Computed values

vdW-DF-cx predicts that a thin (100)-oriented layer of Ir8 Rh1 (about 8 Å thick ({110} on the underlying cubic axes), with Co for the outermost Ir) has a magnetic moment of 0.79 μB per atom. GGA-PBEsol gives CoCu2Al (space group R3m) a magnetic moment of 0.25 μB per atom. HISS gives the (100) surface of MoNi8 (space group I4/mmm) (3.7 Å film) a magnetic moment of 0.74 μB per atom. HSE gives a sheet of CoBr2 (space group P-3m1) (2 layers) a magnetic moment of 1.00 μB per atom. r²SCAN gives a (0001) slab of Co (space group P6/mmm, No. 191) (4.0 Å film) a magnetic moment of 1.94 μB per atom. LDA gives Ti6Co5Cu (space group Immm) a magnetic moment of 0.00 μB per atom. rev-vdW-DF2 predicts that a thin (110)-oriented layer of Cr3 Pd2 (about 8 Å thick, with Ta for the outermost Cr) has a magnetic moment of 0.04 μB per atom. HSE predicts that a (10-11) slab of ilmenite-type NaMnCl3 (21.6 Å film) has a magnetic moment of 1.00 μB per atom. r²SCAN predicts that the (100) surface of Gd2CuO4 (space group I4/mmm) (7.7 Å film) has a magnetic moment of 2.05 μB per atom. HSE predicts that Co2 Pt1 Rh1 (space group I-4m2, No. 119) has a magnetic moment of 1.38 μB per atom. r²SCAN predicts that a (010) slab of O4 Ti1 V1 (space group Imm2, No. 44) (9.4 Å film) has a magnetic moment of 0.17 μB per atom. r²SCAN predicts that a (10-10) slab of F6 Ga1 Ni1 (space group R-3, No. 148) (7.1 Å film) (remark: doubtful) has a magnetic moment of 0.23 μB per atom.